First-principles data

r2SCAN+rVV10 run on KYTe2 (space group R-3m) finished: E_hull (compound itself excluded from the hull) = -161 meV atom⁻¹
r2SCAN meta-GGA run on Pd2SbPo (space group P-6m2) finished: volume per atom = 22.2 Å³/atom
r2SCAN+rVV10 run on K2CaSiTe4 (space group I-42m) finished: theoretical energy band gap = 1.54 eV
r2SCAN meta-GGA run on Pb(BH4)2 (space group Pa-3) finished: ΔHf = -0.01 eV per atom
r2SCAN, for the best-conducting or the mean polarisation run on LiAl3 (space group I4/mmm) finished: energy of the lowest-lying plasmon mode for the most conducting or the mean polarization = 14.79 eV
r2SCAN+rVV10 run on Cd2ZnTe3 (space group C2) finished: volume per atom = 32.3 Å³/atom
r2SCAN+rVV10 run on LaTiOS2 (space group Pnma) finished: theoretical density = 4.91 g/cm3, cohesive energy = 6.26 eV per atom
HSE06 hybrid DFT run on Ca2HfTiO6 (space group R3) finished: theoretical energy band gap = 5.01 eV
r2SCAN with independent particles and HSE06's gap, at long wavelengths run on SbOBr (space group Pcca) finished: long-wavelength birefringence in the independent-particle approximation = 0.094, zero-frequency IPA refractive index n(0) = 2.23
r2SCAN meta-GGA run on Ho3SbO3 (space group C2/m) finished: theoretical density = 8.72 g/cm3, E_hull (compound itself excluded from the hull) = 37 meV atom⁻¹
r2SCAN meta-GGA run on CaPd2In (space group Fm-3m) finished: theoretical energy band gap = 0.00 eV
r2SCAN meta-GGA run on LaCd2 (space group P6/mmm) (remark: the magnetic order is undecided) finished: max. atomic moment = 0.12 μB, Js = 0.00 T, absolute spin polarisation at the Fermi level = 0.0 %, magnetic energy difference ΔE = E_other − EFM (lowest-energy other order) = -3 meV per magnetic atom
r2SCAN+rVV10 run on LiBeBr3 (space group C2221) finished: ΔHf = -1.36 eV per atom
r2SCAN, averaged at 300 K run on Ba2YAuO6 (space group Fm-3m) finished: mean hole effective mass mh* = 4.69 m0
r2SCAN+rVV10 run on TaTe3 (space group P21/m) finished: magnetic moment = 0.00 Bohr magnetons per atom
DFT (PBEsol) run on Hf3GeO8 (space group I-42m) finished: maximum thickness-shear electromechanical coupling coefficient k² = 55.9 %, maximum effective transverse piezoelectric coefficient e31,f = 5.27 C/m2, maximum piezoelectric energy-harvesting FOM (e31,f)²/(ε_0ε_r) = 82.1 GPa
Boltzmann equation in PET-MAD, on a structure that the potential relaxed and DFT didn't run on La2GeI2 (space group P-3m1), temperature: 300 finished: relative coherence contribution to the lattice thermal conductivity at 300 K (BTE, machine-learned potential) = 1 %, MLIP-BTE ratio of four-phonon to total scattering for heat-conducting modes at T = 300 K = 9 %, cutoff MFP giving half of the total lattice thermal conductivity at 300 K by the BTE with a machine-learned force field = 41.6 nm
r2SCAN+rVV10 run on Si3Cl4F4 (space group Cc) finished: theoretical EP at the smallest direct gap = 1.99 eV
an optimally tuned hybrid run on Mg2TiSiO6 (space group R-3) finished: theoretical energy band gap = 6.34 eV
derived from perturbation theory for the dielectric response (r2SCAN) run on P2S3 (space group C2) finished: in-plane optical anisotropy Δn = 0.266
r2SCAN+rVV10 run on Hg3Nb2O2F8 (space group P1) finished: theoretical density = 6.59 g/cm3, E_hull (compound itself excluded from the hull) = 15 meV atom⁻¹, cohesive energy = 4.45 eV per atom
r2SCAN+rVV10 run on AgF3 (space group P212121) finished: theoretical density = 5.07 g/cm3, E_hull (compound itself excluded from the hull) = 13 meV atom⁻¹, cohesive energy = 2.62 eV per atom
r2SCAN meta-GGA run on Ca3AsH3 (space group Pm-3m) finished: theoretical energy band gap = 2.74 eV
DFT (PBEsol) run on La3Al (space group Pm-3m) finished: square-wire resistivity ρ (w = 8 nm, T = 300 K) = 99.5 uOhm cm
r2SCAN meta-GGA run on MgSiP2 (space group P-4m2) finished: ΔHf = -0.43 eV per atom
r2SCAN meta-GGA run on Ca2SbO3(OH)3 (space group P31m) finished: ΔHf = -1.97 eV per atom
r2SCAN+rVV10 run on NaSnBr3 (space group P31c) finished: magnetic moment = 0.00 Bohr magnetons per atom
r2SCAN+rVV10 run on Lu3Ni3Pb2 (space group Cmcm) finished: ΔHf = -0.47 eV per atom
evGW0 from r2SCAN run on AlVO4 (space group I-4) finished: lowest direct quasiparticle bandgap at the evGW₀ level = 7.38 eV
r2SCAN meta-GGA run on IrPdB (space group Fdd2) finished: magnetic moment = 0.00 Bohr magnetons per atom
a learned potential, quasi-harmonic to first order, on a structure that the potential relaxed and DFT didn't run on RbZr2(PO4)3 (space group R-3c) finished: linear thermal expansion coefficient αc at 300 K calculated with a machine learning interatomic potential = 2.0 ppm/°C; vs measured: linear thermal expansion coefficient = -0.36 10⁻⁶/K (rhombohedral, NaZr2(PO4)3 type, 293 to 1273 K, average linear coefficient)
r2SCAN meta-GGA run on CsZnInTe3 (space group Pmn21) finished: volume per atom = 38.3 Å³/atom